First-principles data

crystal & space group & method & remark & result \\
\hline
rubidium sodium hydride (Rb$_{5}$NaH$_{6}$) & #189 & PBEsol & - & one-third of the trace of the high-frequency dielectric tensor 3.077; directionally averaged long-wavelength refractive index 1.754; birefringence n$_{∥}$ − n$_{⊥}$ relative to the optic axis 0.032 \\
BaCu$_{2}$TiTe$_{3}$Se & #1 & PBEsol & doubtful & one-third of the trace of the high-frequency dielectric tensor 11.43; directionally averaged long-wavelength refractive index 3.381 \\